We ran r2SCAN on Zr3Ti2Ag [P4/mmm] and found that its DOS within ~0.2 eV of EF is 1.104 states/eV per atom.
When a (111) thin film of Ag3In8Zn (about 11 Å thick, with Ga for the outermost In) is calculated with r2SCAN, the DOS within ~0.2 eV of EF is 0.386 states/eV per atom.
We ran SG4 on CTa2 [P-31m, No. 162] and found that its DOS within ~0.2 eV of EF is 0.357 states/eV per atom.
When the (100) surface of Zr2Co2Al [P4/mbm] (10.3 Å film) is calculated with HSE06, the DOS within ~0.2 eV of EF is 0.520 states/eV per atom.
When the (101) surface of La2Y4Sn3O2 [I4/mmm] (13.7 Å film) is calculated with r2SCAN+rVV10, the DOS within ~0.2 eV of EF is 0.623 states/eV per atom.
When the Co6Si6Ti(10-11) surface [P6/mmm, No. 191] (7.3 Å film) is calculated with r2SCAN (remark: doubtful), the DOS within ~0.2 eV of EF is 0.567 states/eV per atom, the spin polarization near the Fermi level is -8.83 % and the maximum spin magnetic moment on a single atom is 1.546 Bohr magnetons.
We ran HSE06 on the Ga4RhSc5(110) surface [P4/mmm, No. 123] (4.7 Å film) (remark: doubtful) and found that its DOS within ~0.2 eV of EF is 0.739 states/eV per atom.
When the AgCu2Mg(100) surface [I-4m2, No. 119] (7.7 Å film) is calculated with LDA (remark: doubtful), the DOS within ~0.2 eV of EF is 0.329 states/eV per atom.
When a (110) thin film of Al5Ni2Pt2Rh (about 8 Å thick (on the ordered crystal's own axes), with Ag for the outermost Pt) is calculated with PBEsol, the DOS within ~0.2 eV of EF is 0.437 states/eV per atom.
We ran vdW-DF3-opt1 on a (11-20) thin film of AgBaSi (about 11 Å thick (on the ordered crystal's own axes), with Zn for the outermost Ag) and found that its DOS within ~0.2 eV of EF is 0.579 states/eV per atom.
When the Sc2SeTe(11-20) surface [P-6m2, No. 187] (9.7 Å film) is calculated with v2-sregTM, the DOS within ~0.2 eV of EF is 0.788 states/eV per atom.
When the MnV3(110) surface [Fm-3m, No. 225] (4.1 Å film) is calculated with PBEsol, the DOS within ~0.2 eV of EF is 1.289 states/eV per atom.
When Al4CuNi [P-3m1, No. 164] is calculated with MS0, the DOS within ~0.2 eV of EF is 0.334 states/eV per atom.
We ran r2SCAN+D3(BJ)-ATM+SOC on the AgHfNb(001) surface [P4/nmm, No. 129] (9.6 Å film) and found that its DOS within ~0.2 eV of EF is 1.340 states/eV per atom.
When the Rh2Sn3(11-20) surface [P63/mmc, No. 194] (8.3 Å film) is calculated with r2SCAN, the DOS within ~0.2 eV of EF is 0.550 states/eV per atom.
We ran HSE06 on the AlCuNiZr(11-20) surface [P-6m2, No. 187] (4.1 Å film) and found that its DOS within ~0.2 eV of EF is 0.446 states/eV per atom.
When Mg2Rh2Sr [P4/mbm, No. 127] is calculated with HSE06, the DOS within ~0.2 eV of EF is 0.219 states/eV per atom.
We ran r2SCAN on the TaW3(100) surface [Immm, No. 71] (9.5 Å film) and found that its DOS within ~0.2 eV of EF is 0.704 states/eV per atom.
When the (110) surface of SrCaAg [C2/m] (16.1 Å film) is calculated with HSE06, the DOS within ~0.2 eV of EF is 0.585 states/eV per atom.
We ran PBEsol on the CuTe2Zr6(10-10) surface [P-62m, No. 189] (6.6 Å film) and found that its DOS within ~0.2 eV of EF is 1.558 states/eV per atom.
When the Ge4MoW(110) surface [P4/mmm, No. 123] (9.3 Å film) is calculated with HSEsol, the DOS within ~0.2 eV of EF is 0.447 states/eV per atom.
We ran LDA on the CuFe2S3(010) surface [Pnma, No. 62] (9.6 Å film) and found that its DOS within ~0.2 eV of EF is 0.769 states/eV per atom.
When the O4PdPtRb2(010) surface [Amm2, No. 38] (12.1 Å film) is calculated with PBEsol, the DOS within ~0.2 eV of EF is 0.778 states/eV per atom.
We ran mBEEF on the AlIn2N2P(010) surface [Imm2, No. 44] (5.0 Å film) and found that its DOS within ~0.2 eV of EF is 0.194 states/eV per atom.